trisilylamine adsorbed on bare β-Ga2O3(010), coverage 0.73 per nm², reacted: split into Si3NH8 (on Ga and O) and H (on Ga), 1 Si-H bond opened
functional: rev-vdW-DF2//r2SCAN+rVV10
remark: not checked against measurements; the surface is metastable, as it has a lower form; other products may be lower
reactive adsorption energy from the gas (negative if exothermic): -3.22 eV

SiCl4 adsorbed on low-cristobalite SiO2(101) with a surface OCH3 density of 4.9 nm⁻², coverage 0.61 per nm², reacted: split into SiCl3 (on O) and CH3Cl (with CH3 from the surface, unbound), 1 Si-Cl bond opened
functional: RPBE-D3//r2SCAN+rVV10
remark: not checked against measurements; other products may be lower
reactive adsorption energy from the gas (negative if exothermic): -1.09 eV

HCl adsorbed on the clean Pt(111) surface, coverage 0.94 per nm², reacted: split into Cl (on Pt) and H (on Pt), 1 Cl-H bond opened
functional: r2SCAN+rVV10
remark: this method missed its lab check; other products may be lower
reactive adsorption energy from the gas (negative if exothermic): -1.29 eV

O2 on amorphous Si2N2O with 1.7 NH2/nm², 3.4 OH/nm² and 3.4 NH/nm², coverage 0.85 per nm², reacted: split into O (on N) and O (on Si), 1 O-O bond opened
functional: ωB97M-V//r2SCAN+rVV10
remark: not checked against measurements; one small patch, and a learned potential made the glass; the surface is metastable, as it has a lower form; other products may be lower
reactive adsorption energy from the gas (negative if exothermic): -0.08 eV

NH2 adsorbed on the clean W(110) surface, coverage 0.88 per nm², reacted: split into NH (on W) and H (on W), 1 N-H bond opened
functional: rev-vdW-DF2
remark: the same calculation in r2SCAN+rVV10 missed its lab check; other products may be lower
reactive adsorption energy from the gas (negative if exothermic): -4.88 eV

SiCl4 adsorbed on bare bixbyite In2O3(111), coverage 0.56 per nm², reacted: split into SiCl3 (on O) and Cl (on In), 1 Si-Cl bond opened
functional: rev-vdW-DF2//r2SCAN+rVV10
remark: not checked against measurements; other products may be lower
reactive adsorption energy from the gas (negative if exothermic): -2.79 eV

F2 adsorbed on a β-Si3N4(0001) surface terminated with 6.0 OH nm⁻² and 6.0 NH nm⁻², coverage 0.67 per nm², reacted: split into HF (with H from the surface, unbound) and F (on N), 1 F-F bond opened
functional: HSE06-D3//r2SCAN+rVV10
remark: not checked against measurements; the surface is metastable, as it has a lower form; other products may be lower
reactive adsorption energy from the gas (negative if exothermic): -2.36 eV

AsH3/Si(100)-p(2×2), clean surface with buckled dimers, coverage 0.85 per nm², reacted: split into AsH2 (on Si) and H (on Si), 1 As-H bond opened
functional: RPBE-D3//r2SCAN+rVV10
remark: the same calculation in r2SCAN+rVV10 missed its lab check; other products may be lower
reactive adsorption energy from the gas (negative if exothermic): -1.95 eV